Yb2NiIrO6 (C2/m)
functional: r2SCAN+U
Yb atomic magnetic moment μ(Yb): 0.74 μB
Ni atomic magnetic moment μ(Ni): -1.63 μB
Ir atomic magnetic moment μ(Ir): 0.59 μB

Sr2Cu2Al (C2/c)
functional: r²SCAN
magnitude of the Cu quadrupole coupling constant: 24.8 MHz
highest NQR transition frequency for Cu: 12.5 MHz
electric field gradient V_zz at Al: -1.16 ×10²¹ V/m²
aluminum electric field gradient (EFG) asymmetry parameter: 0.44
magnitude of the Al quadrupole coupling constant: 4.10 MHz
highest NQR transition frequency for Al: 1.19 MHz

Gd2NF3 (Ibam), Mössbauer signal from 155Gd nuclei
functional: r²SCAN
Gd IS (vs. SmPd3 source): 0.52 mm/s
eQV_zz(Gd): -8.46 mm/s
electric field gradient V_zz at Gd: -19.2 ×10²¹ V/m²
gadolinium electric field gradient (EFG) asymmetry parameter: 0.16

AuIn (Cmcm)
functional: r²SCAN
intraband plasma frequency: 7.58 eV
root-mean-square Fermi velocity: 12.7 ×10⁵ m/s
interconnect figure of merit ρλ: 11.2 ×10⁻¹⁶ Ω m²
ħω_p,min: 7.07 eV
largest principal value of ω_p: 8.25 eV
resistivity–mean free path product along the best axis: 9.68 ×10⁻¹⁶ Ω m²